First-principles data

- Sc2GeN (R-3m), neutral Ge vacancy, 28-atom cell: optB88-vdW density of electronic states g(E) within roughly 0.4 eV on either side of the Fermi level 0.403 states/eV per atom